DFT results

Within r2SCAN+rVV10, amorphous La45Si35Al20 oxide (remark: a learned potential made the glass) is found to have a ρ of 4.564 g/cm3, a Young's modulus E of 77.0 GPa, a mean cation coordination number of 5.50, a mean bond distance of 2.186 Å and an energy of formation of -3.43 eV atom⁻¹.
glassy arsenic-selenium (43 at.% As and 57 at.% Se) was studied in r2SCAN with HSE06's shift (remark: a learned potential made the glass; this method failed a lab check: Tauc gap, between like materials), where its calculated optical gap E_opt from Tauc extrapolation equals 1.54 eV.
glassy Al26.3La12.3Hf2.6Zr2.6O31.4N24.7 was studied in r2SCAN with HSE06's shift (remark: a learned potential made the glass), where its calculated optical gap E_opt from Tauc extrapolation equals 3.85 eV and its refractive index n at λ = 633 nm equals 2.118.
Within r2SCAN+rVV10, glassy Si:H (27 at.% H, ρ = 2.134 g/cm³) (remark: a learned potential made the glass) is found to have a Young's modulus E of 83.8 GPa, a mean coordination number of 3.99, a mean bond distance of 2.336 Å, an energy of formation of 0.217 eV atom⁻¹ and a hydrostatic pressure P of 2.7 GPa.
amorphous Ge14Sb11Te75 was studied in r2SCAN+rVV10 (remark: a learned potential made the glass), where its ρ equals 5.652 g/cm3, its Young's modulus E equals 21.1 GPa, its mean coordination number equals 2.59, its mean bond distance equals 2.792 Å and its energy of formation equals 0.0591 eV atom⁻¹.
Within r2SCAN with HSE06's shift, glassy Zr12.5La9.1Si9.1Hf4.2O65.2 (remark: a learned potential made the glass) is found to have a calculated optical gap E_opt from Tauc extrapolation of 5.43 eV and a refractive index n at λ = 633 nm of 1.977.
amorphous Hf50Y50 oxynitride with 35% N was studied in r2SCAN (remark: a learned potential made the glass), where its dielectric constant κ (static) equals 22.0.
glassy Si27.4Mg12.6B2.1O32.4N25.5 was studied in r2SCAN+rVV10 (remark: a learned potential made the glass), where its ρ equals 2.819 g/cm3, its Young's modulus E equals 146 GPa, its mean cation coordination number equals 4.18, its mean bond distance equals 1.816 Å and its energy of formation equals -2.07 eV atom⁻¹.
Within r2SCAN, amorphous Si47H36N17 at 2.160 g/cm³ (remark: a learned potential made the glass) is found to have a dielectric constant κ (static) of 9.15.
Within r2SCAN, glassy Si0.404C0.18N0.416:H (11 at.% H, ρ = 2.983 g/cm³) (remark: a learned potential made the glass) is found to have a dielectric constant κ (static) of 8.87.
Within a learned potential, glassy Si23.6Y10.3Ti2.9O52.4N10.7 is found to have a ρ of 3.334 g/cm3, an atomic density of 74.12 atoms/nm³ and a mean cation coordination number of 4.764.
Within r2SCAN+rVV10, glassy arsenic-tellurium-sulfur (17 at.% As, 28 at.% Te and 55 at.% S) (remark: a learned potential made the glass) is found to have a Young's modulus E of 15.2 GPa, a mean coordination number of 2.25 and an energy of formation of 0.0560 eV atom⁻¹.